Calculated properties

At the r²SCAN level, BaPtSn3 (#107) shows a solar absorption efficiency of a flat surface of 42 %, a plasmonic quality factor −ε1/ε2 at 800 nm of 0.00, an optical reflectivity at a wavelength of 800 nm of 54 %, a luminous transmittance in daylight (10 nm film) of 21 % and a ΔR between polarizations at 800 nm of 2 points.
At the PBEsol level, Ca2HgN (P-3m1) shows an average volume per atom of 21.2 A^3/atom.